MoIr2Rh4Ga in P4/mmm / PET-MAD-S 1.6 (machine-learned potential) / C44: 178.7 GPa / highest Γ-point phonon frequency of the simulation cell: 248.5 1/cm / mixing energy relative to MoRh6Ga and MoIr6Ga in the P4/mmm structure: 7.265 meV/atom / Poisson's ratio ν_H in the Hill approximation: 0.283 / longitudinal sound speed in the polycrystalline material: 5.436 km s⁻¹ / transverse sound velocity v_t of the polycrystalline aggregate: 2.989 km s⁻¹
Ba2ThCu2S5 in C2/m, (010) surface plane, 4.1 Å thick film / DFT-r2SCAN / surface formation energy: 0.62 J/m2
cubic CaSiO3 perovskite / DD-PBE0 / calculated widest band gap in the vicinity of the Fermi level: 6.959 eV / calculated energy of the lowest unoccupied state relative to the highest occupied state: 6.959 eV
Ti2Co3Ir2Pt in C2/m / SOGGA / Debye temperature from elastic constants: 484.5 K
Sc3AlN2 in P63/mmc, point defect C(N), site fraction 1/16 / DFT-HSE06 / electronic density of states near the Fermi level (within about 0.4 eV): 0.260 states/eV per atom
Ag7Al in I4/mmm, (100) surface plane, 8.1 Å thick film / r2SCAN+SOC / work function: 4.36 eV
In2Al2PSbAs2 in Cmm2 / rSCAN / average electron effective mass: 0.11 m₀
Mo2Al2B7C in P1, intermediate defect pair / DFT-HSE06 / electronic density of states near the Fermi level (within about 0.4 eV): 0.204 states/eV per atom
AsS2 in P21, substitutional vanadium impurity at the arsenic site (site 3 of 4), site fraction 1/8 / r2SCAN+rVV10 / net spin magnetic moment per cell: 2 Bohr magnetons / max. atomic spin moment m_s: 1.774 Bohr magnetons
Mg2Cd2SeTe3 in Pm / BLYP+D3 / average volume per atom: 32.8 A^3/atom
Au3Ag4In2 in C2/m, (001) surface, 8.2 Å film / DFT-PBEsol (remark: doubtful) / electronic density of states near the Fermi level (within about 0.2 eV): 0.361 states/eV per atom
Heusler Ni2CuSb / vdW-DF3-opt1 / electronic density of states near the Fermi level (within about 0.4 eV): 0.525 states/eV per atom
CuSe2 in P63/mmc / DFT (LDA) (remark: doubtful: it includes the strain energy of another functional's geometry) / formation energy per atom: -0.07 eV/atom [measured: CuSe2 (phase not stated): formation enthalpy = -10.3 kcal/mol (298 K)]
ZnGa2S4 in P-42m, point defect P(S), site fraction 1/16 / DFT-HSE06 / cell length a: 5.211 Å / lattice parameter c: 5.463 Å / average distance from the dopant site to its 3 nearest neighbors: 2.340 Å / volume change per atom: 0.892 %
Au2CuSn3 in P6322, (11-20) surface, 7.4 Å film / DFT-PBEsol / work function: 4.29 eV
Ca4Au2Ge in R-3m, (10-11) surface plane, 8.6 Å thick film / DFT-HSE06 / electronic density of states near the Fermi level (within about 0.2 eV): 0.298 states/eV per atom
ScIn3Al4N8 in P3m1, point defect Cd(Al) (site 2 of 4), dopant: Cd, 25% / DD-r2SCANH / calculated widest band gap in the vicinity of the Fermi level: 0.529 eV / calculated energy of the lowest unoccupied state relative to the highest occupied state: 0.000 eV
NaCuZrTe3 in Pnma / DFT-r2SCAN / calculated E_g (direct): 0.256 eV
W2ReS3Se3 in Cm, two-dimensional crystal, 1 ML / rVV10 (remark: doubtful) / work function: 3.96 eV
RbNa2Au3Bi2 in R-3m, point defect Cs(Rb), site fraction 1/4 / DFT-PBEsol (remark: doubtful) / energy of substitution: -0.02 eV
Cu3Si in C2/m, Zn substituting for Si, 1 in 8 / DFT (LDA) / electronic density of states near the Fermi level (within about 0.4 eV): 0.295 states/eV per atom
MnRh6Pt in Pmmm / DFT-PBEsol / electronic density of states near the Fermi level (within about 0.4 eV): 1.317 states/eV per atom / max. atomic spin moment m_s: 2.722 Bohr magnetons
Lu2O3 in R-3c, (0001) surface plane, 9.8 Å thick film / DFT-HSE06 / calculated E_g (direct): 3.368 eV [measured: bulk Lu2O3 (cubic, Ia-3): band gap = 5.8 eV]
MnGaGe in P4/nmm, point defect Ag(Mn), site fraction 1/8 / PBEsol+DMFT / largest local d moment surviving at long times in the paramagnet: 2.655 Bohr magnetons / highest instantaneous on-site magnetic moment of the d electrons: 3.059 Bohr magnetons